Simulation summary

* MgBeSi in P6$_{3}$/mmc: DFT (r2SCAN) mass per unit volume 2.19 g cm⁻³, signed distance to the hull of all other phases (positive above) 110 meV atom⁻¹, cohesion energy 3.38 eV atom⁻¹, DOS at the Fermi level 0.13 per eV per atom
* LiAl$_{5}$S$_{8}$ in Pmma: DFT (r2SCAN) mass per unit volume 2.62 g cm⁻³, signed distance to the hull of all other phases (positive above) -3 meV atom⁻¹, cohesion energy 4.40 eV atom⁻¹ [experimental value: Li0.5Al2.5S4 (alloy, spinel, Fd-3m): density 2.65 g/cm³ (X-ray density)]
* BaAu$_{2}$SnS$_{4}$ in I222: r2SCAN+rVV10 mass per unit volume 6.23 g cm⁻³, signed distance to the hull of all other phases (positive above) 24 meV atom⁻¹, cohesion energy 4.07 eV atom⁻¹ [experimental value: BaAu2SnS4 (orthorhombic, C2221): density 6.34 g/cm³ (calculated from lattice parameters)]
* ZnMnO3 in R3c: DFT (r2SCAN) mass per unit volume 5.93 g cm⁻³, signed distance to the hull of all other phases (positive above) 82 meV atom⁻¹, cohesion energy 4.46 eV atom⁻¹
* PdGe$_{2}$O$_{6}$ in P$\bar{3}$1m: DFT (r2SCAN) mass per unit volume 6.64 g cm⁻³, signed distance to the hull of all other phases (positive above) 97 meV atom⁻¹, cohesion energy 4.48 eV atom⁻¹
* Zr$_{2}$O in Pnnm: DFT (r2SCAN) mass per unit volume 6.92 g cm⁻³, signed distance to the hull of all other phases (positive above) 24 meV atom⁻¹, cohesion energy 6.69 eV atom⁻¹, DOS at the Fermi level 0.39 per eV per atom
* Cu6HfTaTe7I in R3m: DFT (r2SCAN) mass per unit volume 6.70 g cm⁻³, signed distance to the hull of all other phases (positive above) 27 meV atom⁻¹, cohesion energy 3.81 eV atom⁻¹
* RbTaO$_{3}$ in R3m: DFT (r2SCAN) mass per unit volume 7.87 g cm⁻³, signed distance to the hull of all other phases (positive above) 21 meV atom⁻¹, cohesion energy 6.28 eV atom⁻¹
* MgNi2-type TaZn$_{2}$: DFT (r2SCAN) mass per unit volume 11.87 g cm⁻³, signed distance to the hull of all other phases (positive above) -33 meV atom⁻¹, cohesion energy 3.76 eV atom⁻¹, DOS at the Fermi level 0.30 per eV per atom
* Cs$_{2}$ZnSnS$_{4}$ in C2/c: r2SCAN+rVV10 mass per unit volume 4.04 g cm⁻³, signed distance to the hull of all other phases (positive above) -5 meV atom⁻¹, cohesion energy 3.50 eV atom⁻¹
* ScHf$_{3}$S$_{6}$ in C2/m: r2SCAN+rVV10 mass per unit volume 6.45 g cm⁻³, signed distance to the hull of all other phases (positive above) 1 meV atom⁻¹, cohesion energy 6.18 eV atom⁻¹, DOS at the Fermi level 0.42 per eV per atom
* Sc$_{2}$NiAs$_{2}$ in P6$_{3}$mc, spin polarisation off: DFT (r2SCAN) mass per unit volume 5.66 g cm⁻³, cohesion energy 4.96 eV atom⁻¹, DOS at the Fermi level 0.109 per eV per atom
* Ca$_{3}$Cd in P4$_{2}$/n: DFT-PBEsol mass per unit volume 2.83 g cm⁻³, signed distance to the hull of all other phases (positive above) 3 meV atom⁻¹, DOS at the Fermi level 1.08 per eV per atom
* Y$_{2}$Zr$_{3}$O$_{9}$ in P$\bar{1}$: DFT (r2SCAN) mass per unit volume 5.66 g cm⁻³, signed distance to the hull of all other phases (positive above) 7 meV atom⁻¹, cohesion energy 7.43 eV atom⁻¹
* cubic pyrochlore Sc$_{2}$Ge$_{2}$O$_{7}$: DFT (r2SCAN) mass per unit volume 5.20 g cm⁻³, signed distance to the hull of all other phases (positive above) -8 meV atom⁻¹, cohesion energy 6.02 eV atom⁻¹
* PdTe3 in R-3m: vdW-DF3-opt2 mass per unit volume 7.78 g cm⁻³, signed distance to the hull of all other phases (positive above) 46 meV atom⁻¹, DOS at the Fermi level 0.60 per eV per atom
* LiCrO$_{2}$ in Pnma: DFT (r2SCAN) mass per unit volume 4.47 g cm⁻³, signed distance to the hull of all other phases (positive above) 30 meV atom⁻¹, cohesion energy 5.09 eV atom⁻¹
* Sc2CuN in P4/nmm: DFT (r2SCAN) mass per unit volume 4.91 g cm⁻³, signed distance to the hull of all other phases (positive above) 67 meV atom⁻¹, cohesion energy 5.34 eV atom⁻¹, DOS at the Fermi level 0.27 per eV per atom
* CuPd4O5 in Ama2: r2SCAN+U mass per unit volume 7.79 g cm⁻³, DOS at the Fermi level 0.055 per eV per atom
* Na$_{2}$In$_{2}$Sb$_{7}$As in P2$_{1}$/m: DFT (r2SCAN) mass per unit volume 5.17 g cm⁻³, signed distance to the hull of all other phases (positive above) 12 meV atom⁻¹, cohesion energy 2.55 eV atom⁻¹
* NaLaIn4I8 in I-4: DFT (r2SCAN) mass per unit volume 4.88 g cm⁻³, signed distance to the hull of all other phases (positive above) 36 meV atom⁻¹, cohesion energy 2.76 eV atom⁻¹
* WSi2 in Cccm, no spin: DFT (r2SCAN) mass per unit volume 9.91 g cm⁻³, cohesion energy 6.06 eV atom⁻¹, DOS at the Fermi level 0.045 per eV per atom [experimental value: WSi2 (MoSi2 type (C11b), I4/mmm): density 9.75 g/cm³ (X-ray density)]
* KBa$_{3}$Hf$_{2}$Nb$_{2}$O$_{12}$ in R$\bar{3}$m: r2SCAN+rVV10 mass per unit volume 7.12 g cm⁻³, signed distance to the hull of all other phases (positive above) 14 meV atom⁻¹, cohesion energy 6.81 eV atom⁻¹, DOS at the Fermi level 0.11 per eV per atom
* Ti3O5 in C2/m: DFT (r2SCAN) mass per unit volume 4.01 g cm⁻³, signed distance to the hull of all other phases (positive above) 9 meV atom⁻¹, DOS at the Fermi level 0.35 per eV per atom [experimental value: density 4.24 g/cm³ (298 K)]
* Tl$_{3}$Cu$_{2}$V$_{2}$O$_{8}$ in P$\bar{1}$: r2SCAN+U mass per unit volume 6.07 g cm⁻³, signed distance to the hull of all other phases (positive above) 50 meV atom⁻¹
* Y2Rh2Sn in P4/mbm: DFT (r2SCAN) mass per unit volume 7.96 g cm⁻³, signed distance to the hull of all other phases (positive above) 81 meV atom⁻¹, cohesion energy 5.31 eV atom⁻¹, DOS at the Fermi level 0.75 per eV per atom
* Hf$_{2}$TiO$_{3}$ in P$\bar{6}$2m: DFT (r2SCAN) mass per unit volume 10.71 g cm⁻³, cohesion energy 7.10 eV atom⁻¹, DOS at the Fermi level 0.022 per eV per atom
* RaSiI in I$\bar{4}$2m, spin polarisation off: DFT (r2SCAN) mass per unit volume 4.89 g cm⁻³, cohesion energy 3.63 eV atom⁻¹
* HfTi5B4N4 in R-3m: DFT (r2SCAN) mass per unit volume 6.54 g cm⁻³, signed distance to the hull of all other phases (positive above) 46 meV atom⁻¹, cohesion energy 6.80 eV atom⁻¹, DOS at the Fermi level 0.25 per eV per atom
* NaCl-type RbH: DFT (r2SCAN) mass per unit volume 2.65 g cm⁻³, signed distance to the hull of all other phases (positive above) -79 meV atom⁻¹, cohesion energy 1.80 eV atom⁻¹ [experimental value: density 2.6 g/cm³ (rock salt, direct determination), cohesive energy 1.82 eV per atom]
* CaAs$_{2}$O$_{6}$ in Pnma: DFT (r2SCAN) mass per unit volume 5.11 g cm⁻³, signed distance to the hull of all other phases (positive above) 144 meV atom⁻¹, cohesion energy 4.55 eV atom⁻¹
* Ca$_{3}$GeN$_{3}$ in R$\bar{3}$: DFT (r2SCAN) mass per unit volume 3.45 g cm⁻³, signed distance to the hull of all other phases (positive above) -3 meV atom⁻¹, cohesion energy 4.49 eV atom⁻¹